fluorine-functionalized amorphous SiO$_2$ at a coverage of 4.1 F/nm², reaction F* + Hf(NEtMe)4 → NEtMe* + HfF(NEtMe)3 (Hf(NEtMe)4 = tetrakis(ethylmethylamido)hafnium), lateral cell area: 1.45 nm² / optB88-vdW//r2SCAN+rVV10 (remark: not checked against measurements; one patch of a glass that a learned potential made; the slab has a lower form) / ΔE$_{rxn}$ (separated reactants → adsorbed products) -1.53 eV / overall reaction energy, separated reactants to separated products -0.74 eV / energy of desorption of the volatile product 0.79 eV
bare c-TaN(100) (distorted), reaction HfCp2Cl2 → C10H9Cl2Hf* + H* (by C-H scission, with the H going to the surface's N; HfCp2Cl2 = dichlorobis(cyclopentadienyl)hafnium), lateral cell area: 1.54 nm² / rev-vdW-DF2//r2SCAN+rVV10 (remark: not checked against measurements; a structure isn't fully relaxed; its electronic state is in doubt; the ideal slab's distortion is peculiar to this cell) / energy change from isolated reactants to adsorbed products, surface annealed -1.92 eV
aminated monoclinic HfO2(001), with 3.8 bridging NH2 and 3.8 bridging OH per nm², reaction [C4H9S]* + HfCl4 → Cl* + [C4H9S]HfCl3 at a full inhibitor layer of butanethiol (bound by BuSH + NH2* → C4H9S* + NH3; 3.8 per nm²), less one molecule per cell,, 1.06 nm² cell / HSE06-D3(BJ)//r2SCAN+rVV10 (remark: not checked against measurements; the slab has a lower form) / overall reaction energy, separated reactants to separated products 0.69 eV
clean TiN(100) surface, reaction [C7H6O]* + Ru(tmm)(CO)3 → [C7H6O]Ru(tmm)(CO)2* + CO (Ru(tmm)(CO)3 = tricarbonyl(trimethylenemethane)ruthenium) at a full inhibitor layer of benzaldehyde (bound by benzaldehyde → benzaldehyde*; 2.2 per nm²), lateral cell area: 1.78 nm² / optB88-vdW//r2SCAN+rVV10 (remark: not checked against measurements; its electronic state is in doubt; other bonds change too) / ΔE$_{rxn}$ (separated reactants → adsorbed products) 0.48 eV
bare ruthenium(0001), reaction Ru(tmm)(CO)3 → Ru(tmm)(CO)2* + CO* (Ru(tmm)(CO)3 = tricarbonyl(trimethylenemethane)ruthenium) at a full inhibitor layer of diethyl disulfide (bound by Et2S2 → 2 C2H5S*; 2.5 per nm²), less one molecule per cell,, lateral cell area: 1.57 nm² / optB88-vdW//r2SCAN+rVV10 (remark: not checked against measurements; the inhibitors move aside, over an unknown barrier) / ΔE$_{rxn}$ (separated reactants → adsorbed products) -3.13 eV
disordered RuO$_2$/Ru(0001) with 3.8 OH nm⁻², a stand-in for ruthenium's native oxide, reaction O-H* + Ru(acac)3 → O-Ru(acac)2* + Hacac (Ru(acac)3 = tris(acetylacetonato)ruthenium), lateral cell area: 1.57 nm² / r2SCAN+rVV10 (remark: not checked against measurements; one patch of a glass that a learned potential made) / ΔE$_{rxn}$ (separated reactants → adsorbed products) -1.52 eV / overall reaction energy, separated reactants to separated products -0.02 eV / overall energy change from isolated reactants to isolated products (with annealing of the surface) -1.13 eV / energy of desorption of the volatile product 1.50 eV
bare Cu(111), reaction HfCp(NMe2)3 → C11H22HfN3* + H* (by C-H scission; HfCp(NMe2)3 = (cyclopentadienyl)tris(dimethylamido)hafnium) at a full inhibitor layer of (dimethylamino)dimethyl(octyl)silane (bound by SiMe2(nOct)(NMe2) → SiC12H28N* + ½ H2; 1.3 per nm²), 1.48 nm² cell / r2SCAN+rVV10 (remark: not checked against measurements; a product has no bond to the surface, and might desorb; the inhibitors move aside, over an unknown barrier) / ΔE$_{rxn}$ (separated reactants → adsorbed products) 0.43 eV
bare molybdenum(110), reaction C2H5S* → C2H5* + S* at a full inhibitor layer of diethyl disulfide (bound by Et2S2 → 2 C2H5S*; 2.6 per nm²), lateral cell area: 1.54 nm² / RPBE//r2SCAN+rVV10 (remark: r2SCAN+rVV10 missed its lab check on layers' densities and losses; the products may lie far above their lowest places) / reaction energy excluding product desorption -0.24 eV